compound & space group & case & functional & remark & bulk modulus [GPa] & measured \\
\hline
dhcp Pd & P63/mmc & - & GGA-PBEsol & doubtful: the differences between the cells may be largely numerical noise or rounding & 206 & Pd (fcc, Fm-3m): bulk modulus 187 GPa \\
KB$_{2}$AsO$_{6}$ & R$\bar{3}$, no. 148 & - & SevenNet-0 (machine-learned potential) & - & 60 & - \\
Ta6Sn2As & P-62m & - & PET-MAD-S 1.6 (machine-learned potential) & - & 159 & - \\
Y2Pt3PdSn2 & P3m1 & - & r2SCAN meta-GGA & - & 134 & - \\
Li$_{2}$NbVS$_{4}$ & P$\bar{6}$m2, no. 187 & constrained to the Li$_{2}$NbVSe$_{4}$ lattice & GGA-PBEsol & - & 43 & - \\
Ni$_{6}$CuAgIn$_{4}$ & I4/mmm, no. 139 & - & PET-OMat-S (machine-learned potential) & - & 126 & - \\
Zn$_{2}$Hg$_{2}$SSe$_{2}$Te & Amm2, no. 38 & - & MACE-MPA-0 (machine-learned potential) & - & 44 & - \\
Pt$_{4}$Mn$_{3}$Fe & I4/mmm, no. 139 & - & r2SCAN meta-GGA & not the ground state & 185 & - \\
Sr$_{2}$NiO$_{3}$Cl & P4/nmm, no. 129 & - & PET-OMat-S (machine-learned potential) & - & 57 & - \\
Cs2NiF4 & I4/mmm & - & HSEsol & - & 37 & - \\
Sn$_{4}$GaS$_{8}$ & F$\bar{4}$3m, no. 216 & - & r2SCAN meta-GGA & - & 48 & - \\
MnCoP & P$\bar{6}$2m, no. 189 & - & GGA-PBEsol & - & 220 & - \\
monoclinic YMn3Zn9 & C2/m & - & SevenNet-0 (machine-learned potential) & not the ground state & 64 & - \\
ZrCu6Al & P4/mmm & - & r2SCAN meta-GGA & - & 140 & - \\
Pd2In & C2/m & - & r2SCAN meta-GGA & - & 147 & - \\
ScYSe$_{3}$ & P2$_{1}$/m, no. 11 & - & r2SCAN meta-GGA & - & 39 & - \\